DFT-PBEsol gives a neutral Ni-on-Ti antisite defect (next to 5 Ge) in Ti4NbNi3Ge4 [Pm] (supercell size: 24 atoms) a DOS within ~0.4 eV of E_F of 0.750 states/eV per atom.
DFT-HSE06 predicts that Mn on the Fe site in BaFeAl3 [Pm-3m] (1/7 substitution) has a DOS within ~0.4 eV of E_F of 0.276 states/eV per atom.
DFT-r2SCAN gives the neutral Ti self-interstitial in Ti5Te8 [C2/m] (supercell size: 26 atoms) a DOS within ~0.4 eV of E_F of 0.885 states/eV per atom.
HISS predicts that a neutral Se vacancy (site 4 of 5) in TaSn2SSe5 [P3m1] (36-atom cell) has a DOS within ~0.4 eV of E_F of 0.202 states/eV per atom.
DFT-HSE06 gives Pd on the Co site in L12 VCo3 (1/24 substitution) a DOS within ~0.4 eV of E_F of 0.404 states/eV per atom.
DFT-r2SCAN gives a neutral vacancy on the Au sublattice (site 2 of 5) in Sr2Au7Zn [P-4m2] (supercell size: 30 atoms) a DOS within ~0.4 eV of E_F of 0.356 states/eV per atom.
r2SCAN+D3(BJ) predicts that a neutral vacancy on the Ca sublattice (next to 5 Al and 2 Si) in Ca4Al3Si [Pmm2] (supercell size: 32 atoms) has a DOS within ~0.4 eV of E_F of 0.555 states/eV per atom.
SCAN+rVV10 predicts that Y on the Ti site in alpha-dititanium trioxide (1/16 substitution) has a DOS within ~0.4 eV of E_F of 0.452 states/eV per atom.
DFT (LDA) gives Y2Cu4AlGe3 [C222] a DOS within ~0.4 eV of E_F of 0.319 states/eV per atom.
DFT-PBEsol predicts that a neutral vacancy on the Ir sublattice (site 1 of 2) in CrIr3 [Pmmn] (supercell size: 32 atoms) has a DOS within ~0.4 eV of E_F of 0.862 states/eV per atom, a spin polarization around the Fermi energy of 3.65 %, a cell spin magnetic moment of 0.939 μB and a maximum atom-resolved spin moment of 0.452 μB.
DFT-r2SCAN gives Ta4VGe3 [C2/c] a DOS within ~0.4 eV of E_F of 0.511 states/eV per atom.
DFT-PBEsol gives TiNb2 [I4/mmm] a DOS within ~0.4 eV of E_F of 1.561 states/eV per atom.
vdW-DF-cx predicts that a neutral N interstitial defect in Sr2PtPd3Si4 [C222] (supercell size: 30 atoms) has a DOS within ~0.4 eV of E_F of 0.415 states/eV per atom.
HISS gives vanadium on the Ta site (site 2 of 2) in Ta2W3S8Se2 [P1] (1/4 substitution) (remark: doubtful: the average over energy may be far from the value at the Fermi level itself, and can even change the other way) a DOS within ~0.4 eV of E_F of 0.128 states/eV per atom.
MS2 predicts that TaW3S4Se4 [Cm] has a DOS within ~0.4 eV of E_F of 0.270 states/eV per atom.
DFT-HSE06 gives ZrNb2Si2C5 [P3m1] a DOS within ~0.4 eV of E_F of 0.229 states/eV per atom.